First-principles data

According to DFT-LDA, CuAu-ordered AlGaN2 [P-4m2] (remark: doubtful: it includes the strain energy of another functional's geometry) has an energy of mixing ΔE_mix (reference states: AlN and GaN, both in space group F-43m) of 0.886 meV atom⁻¹.